Simulation summary

formula; symmetry; case; method; remark; result
HfWO5; Pm, no. 6; uniaxial strain ∥ [001]: +1.2%; PET-OMAD-S (machine-learned potential); -; volume 13.7 Å³ per atom
MgZn; Pm-3m; on the lattice of AgZn; r2SCAN; -; "mean distance to the nearest neighbour 2.724 Å; mean distance from the Mg site to its 8 nearest neighbours 2.724 Å"
SnSb2S2Te2; -; sheet; r²SCAN+rVV10; doubtful; electron affinity 4.11 eV
Sr5Cr2BiO10; I4/mmm, no. 139; -; PBE+U; -; magnetic moment 0.00 μB per atom